r²SCAN+rVV10 gives Sb substituting for Se (site 2 of 5) in Pt3TeSe5 (P3m1) (1 in 20) an electronic density of states near the Fermi level (within about 0.4 eV) of 0.269 states/eV per atom. DFT (PBE) gives neutral Cu_Ni in tetragonal Al2CuNi (P4/mmm) (32-atom cell) an electronic density of states near the Fermi level (within about 0.4 eV) of 0.230 states/eV per atom.